La5AsSe4 (I4/mmm) / r2SCAN+rVV10 / ΔHf -2.21 eV per atom